Calculated properties

Within HISS, ZrVBr6 (P-31m) is found to have a net moment of 0.00 μB per atom. Within PET-OMAD-S (machine-learned potential), GaAl₄As₂P₃ (I4̄m2) is found to have an elastic constant C44 of 52.89 GPa, a Poisson's ratio (Hill average) of 0.274, a Vickers hardness (empirical estimate) of 6.081 GPa, a longitudinal speed of sound in a polycrystal of 6.290 km/s, a transverse speed of sound in a polycrystal of 3.510 km/s and an elastic Debye temperature of 419.3 K. NaPbSeI (R3m) was studied in DFT (r2SCAN), where its hole mass (harmonic mean over directions) equals 0.912 m_e. CsRb₂NbSe₃Te (Cm) was studied in MACE-MPA-0 (machine-learned potential), where its volume equals 40.9 Å³ per atom. Within AM05, MnFeAl3 (Cmcm) is found to have a theoretical band gap of 0.00 eV. Within PET-OMAD-S (machine-learned potential), Mg₂La₂Sb₂N (I4/mmm) is found to have an energy of formation of -1.01 eV per atom. Within hybrid DFT (HSE06), HfLu₂Au (P4/mmm) is found to have a density of states within about 0.2 eV of the Fermi level of 0.774 states/eV per atom, a mean Fermi velocity of 3.577 10⁵ m/s, a shear modulus (Hill average) of 39.17 GPa, a Young's modulus (Hill average) of 100.4 GPa, an elastic constant C11 of 136.5 GPa and an elastic constant C12 of 37.54 GPa. Within HSE06+D3(BJ), Bi₃SbS₄Br₄ (P1) (biaxially strained by +2.4% in the (100) plane) is found to have a theoretical smallest direct gap of 2.411 eV, an energy relative to the unstrained cell of 5.236 meV/atom and a mean in-plane stress, positive in tension of 1.263 GPa.